| Compound | Case | Functional | Remark | Result |
|---|---|---|---|---|
| substitutional Ag on Sc sites at the Σ5 (210)[001] STGB in L1₂ Al3Sc | 2.68 solute atoms per nm² | PBEsol + Landauer transport | the same calculation in r2SCAN missed its lab check on pure metals' clean boundaries; may not be converged | specific resistance added to the clean boundary's 0.86 fΩ m²; specific resistance 2.34 fΩ m²; mean electron reflection probability 57.5 %; Landauer conductance per area 0.2458 ×10¹⁵ S/m² |
| pristine Mo(110) | band of the in-plane vibration of H bonded to three Mo (the lower in wavenumber of 2 such; one mode per cell) at the reacting site before the step F* + H* → HF (earlier: HF dissociates at a bond to H), 1.1 nm² cell | DFT (PBEsol) | not checked against measurements | infrared intensity (per cell, field normal to the surface) 0.2 km/mol |
| AlCl2I adsorbed on Al/Rh-terminated RhAl(110) | - | r2SCAN+rVV10//rev-vdW-DF2 | the same calculation in rev-vdW-DF2 missed its lab check on binding energies; a pose with a barely broken bond is lower; some starts fell apart, so it may be short-lived | harmonic free energy of adsorption at 10 Pa (200 °C) -1.36 eV; harmonic free energy of adsorption at 10 Pa (300 °C) -1.10 eV; harmonic free energy of adsorption at 10 Pa (400 °C) -0.85 eV |
| regular In-O bond near the amorphous Al2O3/bixbyite In2O3(001) interface | 0.3 Å into the amorphous Al2O3 from interface 1, total charge 0, reaction: In-O + H2 → In-H + H-O | HSE06 + transition-state theory with a kT/h prefactor | one path at one site in one model; the bonds that change differ from those named; the products have a lower arrangement; not checked against measurements | log10 of the zero-point-corrected reverse rate per second (at 125 °C) 4.6; log10 of the zero-point-corrected reverse rate per second (at 400 °C) 8.3 |
| OH* on O-precovered Ir(111), 9.7 O nm⁻² | 1.03 nm² cell | RPBE//rev-vdW-DF2 | the same calculation in rev-vdW-DF2 missed its lab check on clean surfaces; the layer rearranges into a higher form than its reference, and a lower one may exist; the search may have missed a lower arrangement of the layer | formation energy (against H2O(g) and H2(g)) 1.14 eV; change in adsorption energy from the clean surface (positive if weaker) 0.46 eV |
| amorphous InGaZnO4 with a low mass density of 4.75 g cm⁻³ | O atom (bonded to 1 In and 2 Ga; 3.48 Å from the defect) at an O vacancy (charge 0; the missing O was bonded to 1 In and 1 Ga; nearest metals In at 1.6 Å, Ga at 1.6 Å, In at 3.2 Å, Zn at 3.6 Å and Ga at 3.8 Å) | HSE06 on r2SCAN geometries | such values missed their lab check; a learned potential made the glass | quadrupole coupling C_Q of ¹⁷O 5.79 MHz |
| the gas-phase reaction PbH2 → PbH + H | - | a collision-limit estimate on r2SCAN-D4//PBE0-D3(BJ) | not checked against measurements; spin-orbit coupling is treated only roughly | log10 of an upper bound on the high-pressure rate constant in s⁻¹ (200 °C) -6.9; log10 of an upper bound on the high-pressure rate constant in s⁻¹ (300 °C) -3.0; log10 of an upper bound on the high-pressure rate constant in s⁻¹ (400 °C) -0.2 |
| lone W adatom on stepped Pt(111) at the B step (triangular microfacet) | - | DFT (PBEsol) | the same calculation in r2SCAN+rVV10 missed its lab check on barriers; the adatom is metastable, as it's lower once it enters or rearranges the surface | hopping barrier on the upper terrace 0.314 eV; hopping barrier along the step's foot 0.676 eV; barrier for descending the step by a hop, from its upper edge 1.352 eV; Ehrlich-Schwoebel barrier by a hop (descent saddle less terrace saddle) 1.038 eV; barrier for descending the step by exchange, from its upper edge 0.241 eV; Ehrlich-Schwoebel barrier by exchange (descent saddle less terrace saddle) -0.073 eV |
| bare W(110) against amorphous Si3N4 having 4.3 NH2 and 4.3 NH sites per nm² | initial uptake of HfI4 after the inhibitor acetic acid (100 Pa; a layer with a one-molecule gap in each cell wherever it stays), precursor at 10 Pa | transition-state theory on optB88-vdW//r2SCAN+rVV10 (no better than guessing on published processes) | r2SCAN+rVV10 missed its lab check on sticking probabilities; first steps on ideal surfaces, not a film's selectivity; one patch of a glass that a learned potential made; the limits are for a further step that takes 1 s or no time; the slab has a lower form; this approach missed its lab check on selectivity; uptake on Si3N4 is rough; uptake on W(110) is rough | lower limit of log10 of the uptake rate on W(110) over that on Si3N4 (150 °C) -30.3; lower limit of log10 of the uptake rate on W(110) over that on Si3N4 (250 °C) -27.9; lower limit of log10 of the uptake rate on W(110) over that on Si3N4 (350 °C) -22.4; upper limit of log10 of the uptake rate on W(110) over that on Si3N4 (150 °C) -18.9; upper limit of log10 of the uptake rate on W(110) over that on Si3N4 (250 °C) -12.7; upper limit of log10 of the uptake rate on W(110) over that on Si3N4 (350 °C) -10.7 |
| gas-phase dissociation SiCl(NHMe) → Si(NHMe) + Cl | - | B2GP-PLYP-D3(BJ)//ωB97X-D3(BJ) | not checked against measurements | bond dissociation energy at 0 K 4.46 eV |
| bare monoclinic HfO2(-111) | C atom (bonded to 3 H and Al) of intact adsorbed AlMe2Cl, coverage 0.76 per nm² | r2SCAN+rVV10 | - | bond length C-H 1.09 Å; bond length C-Al 1.94 Å; height above the adsorbate-free surface's top heavy atom 3.0 Å |
| amorphous Ta2O5 surface bearing 4.7 OH groups per nm² | HfCl4 adsorbed on a full inhibitor layer of trimethoxy(propyl)silane (bound by Si(nPr)(OMe)3 + H* → SiC5H13O2* + CH4O; 1.6 per nm²), 1.27 nm² cell | r2SCAN+rVV10 | one patch of a glass that a learned potential made; the slab has a lower form | shortest distance from the molecule's Cl to the surface's H 2.05 Å; shortest distance from the molecule's Hf to the surface's O 2.08 Å; height of the precursor's Hf above the undisturbed layer's top heavy atom -2.0 Å; net Bader charge of the adsorbed molecule -0.09 e |